Calculated properties

gaseous ZrCl, name: zirconium monochloride / G0W0@ωB97X-D3(BJ)//ωB97X-D3(BJ) (remark: not checked against measurements; a ground state's spin is unsure) / binding energy of occupied level 7 counted down from the HOMO, degenerate levels counted once 36.1 eV / binding energy of occupied level 8 counted down from the HOMO, degenerate levels counted once 37.1 eV
C dangling bond (backed by three C, a C on a Si site of the top layer) with added SH near the interface of SiO2 on the polar faces of 4H-SiC (model 4), 1.1 Å into the 4H-SiC from interface 1, the Si face, (0001), of 4H-SiC against SiO2 / hybrid DFT (HSE06) (remark: one site in one model; a metastable level; a lower structure may be missing; the passivant also bonds to other atoms; its rebonding leaves an atom further out short of a bond; its depth differs with its charge; this method missed its lab check) / Fermi level above the 4H-SiC VBM at which charge states +2 and +1 have equal formation energy 0.04 eV
attack of water that breaks the Si–Si bond of the SiGe cluster model SiF₃-Si(GeH₃)₃ in the aqueous phase, 3 further explicit waters, in pure water, associative path / ωB97M-V/C-PCM//B3LYP-D4 (remark: this method missed its lab check; the change with temperature is unreliable) / common logarithm of the transition-state theory (TST) rate per bond per second in pure water at 80 °C -2.3 / common logarithm of the transition-state theory (TST) rate per bond per second in pure water at 160 °C -1.2
IrO(MeCp) adsorbed on Ir(100) / r2SCAN+rVV10//rev-vdW-DF2 (remark: the same calculation in rev-vdW-DF2 missed its lab check; an adsorbate's ring lies on the surface, and has nearly left its metal) / formation energy referenced to solid Ir and gas-phase CH₄, H₂O and H₂ 5.46 eV
anatase TiO₂(101) with 7.8 HCl per nm² adsorbed on the clean surface, 1.16 nm² cell / RPBE//r2SCAN+rVV10 (remark: a rebuilt layer, which a real surface needn't reach) / vacuum-level shift ΔE_vac from the unmodified surface, with the slab-interior potential as reference 0.96 eV
indium gallium oxide (amorphous, 2 In per 1 Ga), O atom (bonded to 4 In at 2.11 to 2.22 Å), defect-free, quenched sample 5 / DFT (r2SCAN) (remark: such values missed their lab check; a learned potential made the glass) / ¹⁷O quadrupole coupling constant (C_Q) -1.40 MHz / EFG asymmetry parameter η 0.60
amorphous InGaZnO4 of low density (5.24 g/cm³), Ga atom (neighbours O at 1.82, 1.83 and 1.85 Å; H at 1.59 Å; nearest metal Zn at 2.86 Å; 1.59 Å from the defect) at an O vacancy with one H 2.5 Å away (charge -1; as H on metal; the missing O was bonded to 1 In and 2 Zn; the metals nearest to the vacant site are Zn at 1.2 Å, In at 1.9 Å, Zn at 2.8 Å, Ga at 3.1 Å and Ga at 3.4 Å) / HSE06 on r2SCAN geometries (remark: such values missed their lab check; a learned potential made the glass; metals trap two of the electrons, and in HSE06 such forms are almost never as stable as charge +1) / ⁷¹Ga quadrupole coupling constant (C_Q) 5.0 MHz / EFG asymmetry parameter η 0.18
amorphous Hf2Si2O5N2, reaction Si-N + HCl → Si-Cl + H-N of one molecule with one Si-N bond, at one 1.7 Å bond picked for a low transition state, with the attacked Si bonded to 3 O and 1 N, and the leaving N to 2 Si and 2 Hf at angles of 88°, 121° and 142° to the bond / transition-state theory on r2SCAN+rVV10 (remark: not checked against measurements; a learned potential made the glass; the search is unsure in glasses with a metal; the highest of 2 saddles; the attacked bond doesn't fully break; no tunnelling or back reaction) / base-10 logarithm of the per-bond reaction rate in s⁻¹ under equilibrium with the gas phase (p = 1 bar, T = 400 °C) -0.6 / base-10 logarithm of the per-bond reaction rate in s⁻¹ under equilibrium with the gas phase (p = 1 bar, T = 900 °C) 2.0